Computed values

At the r²SCAN-L level, Pb substituting for Al in Fe6GaAl in P4/mmm (1 in 4) shows an electronic DOS in a window of about ±0.4 eV centered on the Fermi energy of 0.504 states/eV per atom, a spin polarization near the Fermi level of -45.51 %, a cell spin magnetic moment of 56.02 μB and a maximum atom-resolved spin moment of 2.436 μB.
According to DFT (PBEsol), a (100) slab of Sr-Au-Al compound SrAu2Al2 in P4/nmm, no. 129 (6.7 Å thick) has a WF of 3.6 eV.
At the optB86b-vdW level, the point defect As_P (next to 2 Pd and 2 Si) in P3PdSi2 in Imm2, no. 44 (1 out of 15) shows an electronic DOS in a window of about ±0.4 eV centered on the Fermi energy of 0.152 states/eV per atom.
According to r²SCAN+rVV10+SOC, the point defect As_Te (9-fold site) in S2SnTe2W in Cm, no. 8 (1 out of 12) (remark: doubtful: the cells may differ in a second way, such as a distortion that only some of them made, so their differences needn't come from the stated change) has an electronic DOS in a window of about ±0.4 eV centered on the Fermi energy of 0.343 states/eV per atom.
At the DFT (r2SCAN) level, a (101) slab of Zr-Ga compound Zr5Ga3 in I4/mcm, no. 140 (11.9 Å thick) shows an avg. NN distance rNN of 2.793 angstrom, a film thickness t from the outermost nuclear positions of 10.66 angstrom and a closest atom–atom distance of 2.689 angstrom.
According to DFT (r2SCAN), the point defect Fe_Cd in chalcopyrite As2CdGe (1 out of 8) has a cell spin magnetic moment of 3.999 μB and a maximum atom-resolved spin moment of 3.303 μB.
At the r²SCAN+rVV10 level, the point defect Mn_Ta (q = 0) in magnesium tantalum manganese nitride (Mg4Ta3MnN8) in R-3m, no. 166 (32-atom supercell, elemental reference states) (remark: doubtful: it includes the strain energy of another functional's geometry) shows an E_f of 1.8 eV.
At the DFT (LDA) level, V3Se4 in C2/m (remark: not the ground state; doubtful: it includes the strain energy of another functional's geometry) shows a formation enthalpy of -0.8 eV/atom.
According to DFT (PBEsol), a (010) slab of Y-Sc compound Y3Sc7 in C2/m, no. 12 (9.4 Å thick) has an electronic DOS in a window of about ±0.2 eV centered on the Fermi energy of 2.426 states/eV per atom.
According to hybrid DFT (HSE06), a (010) slab of copper tin sulfide (Cu2SnS3) in Fdd2, no. 43 (17.1 Å thick) has an electron affinity of 4.7 eV.
At the hybrid DFT (HSE06) level, ordered PdIn0.5Al0.5(110) surface in P4/mmm, no. 123 (4.3 Å thick) shows a computed E_gap of 0.0 eV.
At the HSE12 level, the (100) surface of TaCo4Al3 in I4/mmm (4.1 Å film) (remark: doubtful: it includes the strain energy of another functional's geometry) shows a specific surface energy of 1.9 J/m².
According to DFT (r2SCAN), Li2EuGeS4 in I-42m has an atomic volume of 21 A^3/atom.
According to DFT (r2SCAN), a (100) slab of Nb-Rh-Zn compound NbRh2Zn in I4/mmm, no. 139 (8.1 Å thick) has an avg. NN distance rNN of 2.634 angstrom, a film thickness t from the outermost nuclear positions of 6.408 angstrom and a closest atom–atom distance of 2.606 angstrom.
At the SOGGA11 level, the point defect V_Sn (q = 0) in cadmium zinc tin oxide (CdZn3Sn2O8) in R-3m, no. 166 (simulation box of 28 atoms) shows a cell spin magnetic moment of 4 μB and a maximum atom-resolved spin moment of 0.635 μB.
At the r²SCAN+rVV10 level, Ta7V6 in R-3m shows an electronic DOS in a window of about ±0.4 eV centered on the Fermi energy of 0.953 states/eV per atom.
According to PBEsol+SOC, a (0001) slab of Co-Pd compound Co3Pd in P6_3/mmc, no. 194 (8.2 Å thick) has a magnetic moment per atom of 1.4 μB/atom.
According to hybrid DFT (HSE06), the point defect Ag_Sc (q = 0) in Sc-Ag-Zn compound ScAg2Zn in P4mm, no. 99 (32-atom supercell, elemental reference states) (remark: doubtful: it includes the strain energy of another functional's geometry) has an E_f of 0.6 eV.
At the DFT (PBEsol) level, the Pd-Pt-Ni compound Pd2Pt3Ni2 in Fmm2, no. 42 shows a lattice parameter along the a axis of 3.846 angstrom, a b of 3.850 angstrom, a lattice parameter c of 25.75 angstrom, a calculated density of 15.95 g/cm³, an avg. NN distance rNN of 2.590 angstrom and an avg. distance from Pt to its 12 NNs of 2.735 angstrom.
In experiments on MoCl4 (C2/m), the formation enthalpy is -504.2 kJ/mol, or -1.045 eV/atom (monoclinic, 298 K). At the r²SCAN+rVV10 level, molybdenum chloride (MoCl4) in C2/m, no. 12 shows a formation enthalpy of -1.1 eV/atom.
At the M06-SX level, Zn5Se2Te3 in Imm2 shows a computed E_gap of 2.0 eV.
According to DFT (PBEsol), the point defect V_Fr (q = 0) in francium nickel bromide (FrNiBr3) in P6_3/mmc, no. 194 (30-atom supercell, elemental reference states) has an E_f of 3.7 eV.
At the mBEEF level, the point defect In_Ge (site 1 of 3) in platinum nickel germanide (Pt2Ni12Ge7) in P-6, no. 174 (1 out of 14) shows an electronic DOS in a window of about ±0.4 eV centered on the Fermi energy of 0.489 states/eV per atom.
At the WC level, the (110) surface of PtNi2CuAl2 in P4mm (8.2 Å film) shows a WF of 4.9 eV.
At the hybrid DFT (HSE06) level, rock-salt PoSr shows a Hill shear modulus of 18.98 GPa, a Young's modulus (Voigt–Reuss–Hill average) of 47.61 GPa, a C11 of 73.31 GPa, a C12 of 11.74 GPa, a C44 of 13.59 GPa and a ν_VRH of 0.254.
At the hybrid DFT (HSE06) level, a (100) slab of Mg-Hf-In compound MgHf2In3 in Cmmm, no. 65 (6.2 Å thick) (remark: doubtful: it includes the strain energy of another functional's geometry) shows a specific surface energy of 1.5 J/m².
According to HSE06+D3, tin platinum sulfide (Sn3PtS8) in P-3m1, no. 164 has a harmonic mean of the directional hole effective masses of 0.711 m₀ and an E_mix (ref. SnS2 and PtS2, both P-3m1) of -9.905 meV per atom.
At the DFT (r2SCAN) level, the point defect In_Ag in Nb-Mo-Pt-Ag compound NbMo5PtAg in Pmm2, no. 25 (1 out of 4) shows a substitutional energy of -1.0 eV.
At the hybrid DFT (HSE06) level, As4Cu12PS15 in Cm, no. 8 (remark: doubtful: the run may have ended in a false, metastable or unconverged electronic or spin state) shows an electronic DOS in a window of about ±0.4 eV centered on the Fermi energy of 0.172 states/eV per atom.
According to HISS, a (100) slab of sodium cobalt oxide (Na3CoO2) in P4_2/mnm, no. 136 (9.3 Å thick) has a computed E_gap of 2.2 eV.
At the DFT (PBEsol) level, a vanadium atom occupying a Mo lattice site (site 2 of 2) in sodium molybdenum oxide (NaMoO2) in P-1, no. 2 (1 out of 8) shows an electronic DOS in a window of about ±0.4 eV centered on the Fermi energy of 0.208 states/eV per atom.
According to vdW-DF2, gadolinium bismuth oxide (Gd2BiO2) in Fmmm, no. 69 has a computed E_gap of 0.0 eV.